## lead sulfate [Pnma, no. 62]
r2SCAN shifted to the HSE06 gap + SOC results
long-wavelength refractive index: 1.85
high-frequency dielectric constant: 3.42
index of refraction at 589 nm: 1.88
zero-frequency electronic birefringence Δn(0): 0.008
Δn(589 nm): 0.009
Abbe number: 35
experimental value: refractive index 1.85 (orthorhombic, at 589 nm), size of the birefringence 0.017 (anglesite, at 589 nm, gamma minus alpha)

## Ta₃V(PO₄)₆ [P1, no. 1]
r2SCAN+U shifted to the HSE06 gap results
long-wavelength refractive index: 1.70
high-frequency dielectric constant: 2.90
index of refraction at 589 nm: 1.73
zero-frequency electronic birefringence Δn(0): 0.010
Δn(589 nm): 0.011
Abbe number: 37